First-principles data

Ba2LuAsO6 [Fm-3m] by DFT (PBEsol) → bulk modulus B 155 GPa
Sc4TiO4 [I4/m], lattice fixed to that of Sc4TiN4 by HISS → density of states N(E) averaged over approximately EF ± 0.2 eV 0.506 states/eV per atom
RuNO2F6 [Cmmm], at 6 GPa by rVV10 (remark: doubtful: it relaxed to a cell whose proportions differ from the given one's by over 8%) → net spin moment 0.3 μB per atom
OsCu5 [Cmmm] by r2SCAN+rVV10 → density of states N(E) averaged over approximately EF ± 0.2 eV 0.648 states/eV per atom
Sc2AlN3 [I4/mmm], +2.25% uniaxial strain along [001], other dimensions held by DFT (r2SCAN) → strain energy 5.910 meV per atom, tension-positive uniaxial stress 8.005 GPa
ordered Ge0.4375Si0.5625 [P3m1] by DFT (r2SCAN) → average volume per atom 21 Å^3/atom
Mg2SiGeAs4 [I-4] by DFT (r2SCAN) → minimum optical phonon frequency ω_min at the Γ point (imaginary modes negative) 81.32 cm^-1
weberite Sr2Sb2O7, biaxial ε∥ = -1.6%, (001) plane by MACE-MPA-0 (machine-learned potential) → strain energy 6.524 meV per atom, average of the two in-plane principal stresses (tension taken as positive) -4.759 GPa
Fe2Co3Ge [P-3m1], uniaxial [0001] strain of -3% by r2SCAN+rVV10 → density of states N(E) averaged over approximately EF ± 0.2 eV 0.264 states/eV per atom, degree of spin polarisation around EF 10.26 %, largest on-site spin moment 3.123 μB, strain energy 12.86 meV per atom, tension-positive uniaxial stress -12.30 GPa
Sr3VPO8 [R3m] by DFT (r2SCAN) → minimum optical phonon frequency ω_min at the Γ point (imaginary modes negative) -63.83 cm^-1, average ε∞ 3.292, static refractive index n(0) averaged over directions 1.815, extraordinary minus ordinary refractive index 0.007
LaSc2In3 [P4/mmm] by DFT (r2SCAN) → heat of formation -0.6 eV per atom
PdRh2Pt [I-4m2] by SevenNet-l3i5 (machine-learned potential) → heat of formation 0.0 eV per atom
ordered GeS0.5Te0.5 [Cm], biaxial ε∥ = +0.5%, (100) plane by DFT (PBEsol) → average volume per atom 23 Å^3/atom
InGa3AlSb5 [R3m] by GAM → bulk modulus B 38 GPa
ordered Cd0.25Zn0.75Te [R3m] by evGW0@r2SCAN → calculated band gap 2.3 eV
Hf2SnSb3 [P-4m2] by hybrid DFT (HSE06) → heat of formation -0.5 eV per atom
Ta2GeC [R3m] by PET-OMat-S (machine-learned potential) → average volume per atom 14 Å^3/atom
Y2ZnGa [Amm2] by DFT (PBEsol) → average volume per atom 23 Å^3/atom
HfZr2C [C2/c] by DFT (r2SCAN) → average volume per atom 19 Å^3/atom
SrPdGe3 [I4mm] by DFT (r2SCAN) → heat of formation -0.6 eV per atom
NaLaTe2 [R-3m] by DFT (PBEsol) → calculated band gap 1.4 eV
NbRhCu4 [F-43m], at 9 GPa by PET-MAD-S 1.6 (machine-learned potential) (remark: without LO-TO splitting) → highest phonon wavenumber at q = 0 (without LO–TO splitting) 426 cm^-1
Li3PSe4 [P-43m] by hybrid DFT (HSE06) → calculated Eg (direct) 3.259 eV, hole eff. mass (directional harmonic avg.) 1.658 m₀, VRH shear modulus G 5.23 GPa, Hill-averaged Young's modulus 13.33 GPa, single-crystal elastic constant C11 23.08 GPa, single-crystal elastic constant C12 3.21 GPa
Zn2GaPN4 [I-4], biaxial ε∥ = +3%, (001) plane by optPBE-vdW → average volume per atom 11 Å^3/atom